Calculated properties

RPBE//r2SCAN+rVV10 run on H-covered Si(100) at 1.7 H atoms/nm², starting from the clean p(2×2) buckled-dimer surface, removal of one surface atom as SiH2(g), 1.18 nm² cell (remark: not checked against measurements; an upper bound) finished: lowest-energy removal cost among the sites examined, any ligands taken off the surface = 5.51 eV
r2SCAN-D4//ωB97X-D3(BJ) run on gas-phase dissociative ionization e⁻ + Ir(C5Me5)(C2H4)2 → Ir(C5Me5)(C2H4)⁺ + C2H4 + 2 e⁻ (remark: not checked against measurements) finished: thermochemical threshold E_th(0 K) = 8.09 eV
rev-vdW-DF2//r2SCAN+rVV10 run on bulk ZrF4 in C2/c, etch reaction ZrF4(s) + Htfac(g) → ZrF3(tfac)(g) + HF(g) (tfac = trifluoroacetylacetonate) (remark: only r2SCAN+rVV10 has a lab check's verdict) finished: overall ΔE per removed atom = 1.88 eV
ωB97M-V//ωB97X-D3(BJ) run on gas-phase dissociation nPrCHO → nPr + HCO, parent molecule: butanal (remark: not checked against measurements) finished: BDE at 0 K = 3.54 eV